Formula; Symmetry; Method; Modulus of rigidity [GPa]; Modulus of elasticity [GPa]
CBrF3; P21/c, monoclinic; r2SCAN+rVV10; 5; 12